With r2SCAN+rVV10, we obtain for orthorhombic SrCO3(001) on a tetragonal AlGaAs2(112) [zincblende (110)] substrate a work of separation of 0.65 J m-2, a shortest nearest-neighbour distance across the interface of 1.82 angstrom and an interfacial dipole of -2.19 eV.
With HSE, we obtain for NiGe(101)/Ge(111) interface with C substituted for Ge (1.79×10¹⁴ cm⁻²) (remark: another sort of site lies lower; a lone dopant may differ; an idealized interface; the same calculation in r2SCAN failed its lab check) an energy change on moving the impurity from the main interface site to a substitutional site in the germanium interior of 0.42 eV, a relative energy (Ge site in the 3rd Ge atomic layer vs. main interface site) of 0.17 eV, a ΔE vs. main interface site (Ge site, NiGe atomic layer 1) of 0.00 eV, an energy of the interstitial configuration at the interface, measured from the primary interface site of -0.46 eV and a relative energy (Ge site in bulk-like NiGe vs. main interface site) of 1.10 eV.